Ca₃Al₂Ge₄ (C2/m, no. 12)
functional: r2SCAN
ε″ (interband, 3 eV): 15
ε″ (interband, 5 eV): 8.0

ScPd₈Sn₂ (Immm, no. 71)
functional: r2SCAN
ε″ (interband, 0.5 eV): 48
ε″ (interband, 0.75 eV): 30
ε″ (interband, 1 eV): 25
ε″ (interband, 1.25 eV): 30
ε″ (interband, 1.5 eV): 29
ε″ (interband, 2 eV): 19

PdAg₂Au₆ (C2/m, no. 12)
functional: r2SCAN
ε″ (interband, 0.5 eV): 68
ε″ (interband, 0.75 eV): 31
ε″ (interband, 1 eV): 15
ε″ (interband, 1.25 eV): 11
ε″ (interband, 1.5 eV): 10
ε″ (interband, 2 eV): 11

Zr2RhSi (Amm2)
functional: r2SCAN
ε″ (interband, 3 eV): 16
ε″ (interband, 5 eV): 9.4

Y₃Rh₂Zn₉ (Immm, no. 71)
functional: r2SCAN
ε″ (interband, 3 eV): 9.1
ε″ (interband, 5 eV): 6.4

Pd5PtBi2 (Pbam)
functional: r2SCAN
ε″ (interband, 0.5 eV): 40
ε″ (interband, 0.75 eV): 21
ε″ (interband, 1 eV): 21
ε″ (interband, 1.25 eV): 17
ε″ (interband, 1.5 eV): 19
ε″ (interband, 2 eV): 43

Cu₃Ag (Pmmm, no. 47)
functional: r2SCAN
ε″ (interband, 3 eV): 5.9
ε″ (interband, 5 eV): 5.4

LaPt2SnSb (P4/nmm)
functional: r2SCAN
ε″ (interband, 0.5 eV): 38
ε″ (interband, 0.75 eV): 29
ε″ (interband, 1 eV): 19
ε″ (interband, 1.25 eV): 15
ε″ (interband, 1.5 eV): 14
ε″ (interband, 2 eV): 15

La₄Ag₂ZnAl (R3̄m, no. 166)
functional: r2SCAN
ε″ (interband, 3 eV): 8.5
ε″ (interband, 5 eV): 6.7

ScHfGa₃ (Cmcm, no. 63)
functional: r2SCAN
ε″ (interband, 0.5 eV): 45
ε″ (interband, 0.75 eV): 27
ε″ (interband, 1 eV): 24
ε″ (interband, 1.25 eV): 20
ε″ (interband, 1.5 eV): 20
ε″ (interband, 2 eV): 17

CaAu₂ (Imma, no. 74)
functional: r2SCAN
ε″ (interband, 0.5 eV): 56
ε″ (interband, 0.75 eV): 20
ε″ (interband, 1 eV): 8.1
ε″ (interband, 1.25 eV): 7.5
ε″ (interband, 1.5 eV): 9.0
ε″ (interband, 2 eV): 12

In₃Ga₂ (P4/mbm, no. 127)
functional: r2SCAN
ε″ (interband, 0.5 eV): 216
ε″ (interband, 0.75 eV): 161
ε″ (interband, 1 eV): 91
ε″ (interband, 1.25 eV): 50
ε″ (interband, 1.5 eV): 34
ε″ (interband, 2 eV): 18